Simulation summary

Calculations on PdPtFe2 in I4/mmm, #139 with EAM (force field) yield an atomic volume of 13.0 Å3/atom.